Compound	Case	Method	Remark	Ionisation energy (polarization's positive face) [eV]	Ionisation energy (polarization's negative face) [eV]	Electron affinity (polarization's positive face) [eV]	Electron affinity (polarization's negative face) [eV]	Computed band gap (counting any surface states) [eV]
free-standing (011) slab of polar orthorhombic (Pca21) Hf0.5Zr0.5O2 with 8 cation layers	polar axis c, Hf and Zr in alternate planes, with 1 × (3 O replaced by 2 N) on each face per 37 Å² cell	HSE06 on r2SCAN+rVV10 geometries	not checked against measurements; the k-mesh can miss a band edge	5.37	6.01	1.93	2.57	3.44